Simulation summary

fluorinated m-HfO2(-111) at a coverage of 18.3 F atoms nm⁻², C atom (bonded to H and 2 C; one of 4 alike) of intact adsorbed benzotriazole, adsorbate coverage of 0.76 per nm² by r2SCAN on r2SCAN+rVV10 geometries (remark: the surface is metastable, as it has a lower form; a bond of the surface opens) → Bader charge of C (ground state) 0.05 e, Bader charge of C (with the core hole, counting its charge) -1.21 e, adsorbate's gain of Bader electrons with the core hole (which overstates the charge transfer) 0.10, range of the initial-state C 1s shifts over the like atoms (highest less lowest) 0.26 eV
α-cristobalite SiO2 (101) with silanol number αOH = 4.9 nm⁻² (single silanols), C atom (in C4H10O2Sb; bonded to 2 H, O and C; C-O 1.43 Å, C-C 1.51 Å) of the adsorbed product of the step O-H* + Sb(OEt)3 → O-Sb(OEt)2* + EtOH, adsorbate coverage of 0.61 per nm² by r2SCAN on r2SCAN+rVV10 geometries (remark: the product may have lower forms) → Bader charge of C (ground state) 0.54 e
hydroxylated m-ZrO2(-111) slab with 4.5 bridge-bonded OH per nm² of surface, C atom (bonded to 3 H and Ga; C-Ga 1.98 Å) of intact adsorbed GaMe3, adsorbate coverage of 0.75 per nm² by r2SCAN on r2SCAN+rVV10 geometries (remark: a bond of the surface opens) → Bader charge of C (ground state) -0.45 e, Bader charge of C (with the core hole, counting its charge) -1.20 e, adsorbate's gain of Bader electrons with the core hole (which overstates the charge transfer) 0.10